Compound  Symmetry  Case  Theory  Remark  Result
L10 PdNi  -  -  MACE-MPA-0 (machine-learned potential)  -  bulk modulus B_0 175 GPa
WMo2Si6  C222  (001) surface, 6.6 Å film  DFT (LDA)  doubtful: it includes the strain energy of another functional's geometry  surface energy σ 2.34 J m-2
Sn2Si2GeC3  No. 8  -  DFT-PBE  doubtful: the cell and its end members may not have kept one structure  mixing enthalpy with respect to Imm2 SnSiGe2 and Imm2 SnSiC2 -13.71 meV atom⁻¹
Si4C3Ge  No. 6  Ga at the Si position (next to 4 C), substitution level 1/16  PW91  doubtful: it includes the strain energy of another functional's geometry  substitution energy E_sub -0.67 eV